DFT results

When tetragonal Tl2SeI4 in No. 139 is calculated with HISS, the computed minimum direct energy gap is 2.688 eV and the directional harmonic mean hole mass ⟨1/mh*⟩⁻¹ is 0.690 mₑ.

We ran HSE06 on the (010) surface of KTlCdSnTe4 in I222 (12.6 Å film) and found that its computed minimum direct energy gap is 2.057 eV.

When an orthorhombic KNa2P(100) slab in No. 59 (9.8 Å film) is calculated with HSE12, the computed minimum direct energy gap is 1.069 eV.

We ran r2SCAN+D3(BJ)-ATM on a triclinic InGa3PAs3(010) slab in No. 1 (6.0 Å film) and found that its computed minimum direct energy gap is 0.867 eV.

We ran HSE06+D3 on a nanosheet of monoclinic C3N2H4I in No. 12 (2 layers) and found that its computed minimum direct energy gap is 3.704 eV.

We ran GW (G0W0@r2SCAN) on a sheet of PtS2Cl2 in C2/m (3 layers) and found that its computed minimum direct energy gap is 1.853 eV.

When Ga2Al3PAs4 in Imm2 is calculated with r²SCAN, the computed minimum direct energy gap is 1.709 eV.

We ran r2SCAN+D3(BJ)-ATM on a nanosheet of monoclinic GaBNP in No. 12 (5 layers) and found that its computed minimum direct energy gap is 2.201 eV.

When a monoclinic NaAlSe2(001) slab in No. 12 (11.3 Å film) is calculated with HSE06, the computed minimum direct energy gap is 3.711 eV.

We ran r²SCAN on the (010) surface of Cd3S2Se in Fdd2 (6.3 Å film) and found that its computed minimum direct energy gap is 2.098 eV.

When an orthorhombic MgZn2SSe2(010) slab in No. 44 (10.0 Å film) is calculated with HSE12, the computed minimum direct energy gap is 3.420 eV.

We ran HSE12 on the (11-20) surface of Y2CN2O2 in P-3m1 (5.5 Å film) and found that its computed minimum direct energy gap is 4.054 eV.